rev-vdW-DF2//r2SCAN+rVV10 gives a full inhibitor layer of aniline (bound by aniline → C6H6N* + H*) on bare CoSi2(111), ending in a Si-Co-Si trilayer (1.10 nm² cell, 3.6 molecules per nm²) (remark: r2SCAN+rVV10 missed its lab check on layers' densities and losses) a mean reaction energy per molecule of -1.32 eV.
r2SCAN+rVV10 gives a full inhibitor layer of (dimethylamino)trimethylsilane (bound by SiMe3(NMe2) → SiC5H14N* + ½ H2) on bare Ru(10-10) surface (0.92 nm² supercell, coverage of 2.2 molecules/nm²) (remark: this method missed its lab check on layers' densities and losses) a mean reaction energy per molecule of -1.18 eV.
HSE06-D3(BJ)//r2SCAN+rVV10 gives a full inhibitor layer of (dimethylamino)dimethyl(3,3,3-trifluoropropyl)silane (bound by SiMe2(C2H4CF3)(NMe2) + H* → SiC5H10F3* + C2H7N) on amorphous HfO2 with 6.7 OH/nm² (1.19 nm² supercell, coverage of 1.7 molecules/nm²) (remark: r2SCAN+rVV10 missed its lab check on layers' densities and losses; one patch of a glass that a learned potential made) a mean reaction energy per molecule of -1.36 eV.